First-principles data

[ωB97M-V//r2SCAN+rVV10] a-SiO2 with 4.1 OH/nm², reaction O-H* + O-AlMe(OiPr)* → (O)2Al(OiPr)* + CH4 (later ligand exchange; following O-H* + AlMe2(OiPr) → O-AlMe(OiPr)* + CH4; the grafted Al is bonded to one O and one OH of the surface), 1.45 nm² surface cell (remark: r2SCAN+rVV10 missed its lab check on barriers; a higher saddle may lie on the way; one patch of a glass that a learned potential made): Ea = 0.98 eV
[rev-vdW-DF2//r2SCAN+rVV10] otherwise H-covered Si(001)-2×1, reaction AsH2C(CH3)3(g) → AsHC(CH3)3* + H* (dissociative adsorption) at the two atoms of one dimer (bare Si and bare Si), 2.36 nm² cell (remark: r2SCAN+rVV10 missed its lab check on barriers): activation energy with respect to the adsorbed reactant = 0.40 eV, saddle-point energy relative to the separated reactants = -0.74 eV, reverse barrier = 1.78 eV